First-principles data

MnCo (P-6m2, No. 187), -1.5% axial strain in the [0001] direction
functional: PET-MAD-S 1.6 (machine-learned potential)
strain energy: 2.925 meV per atom
σ_uniaxial (tensile > 0): -6.144 GPa

CdSiN2 (R3m), -1% biaxial strain in the (0001) plane
functional: DFT-PBEsol
strain energy: 2.189 meV per atom
average in-plane normal stress (+ tensile, − compressive): -2.810 GPa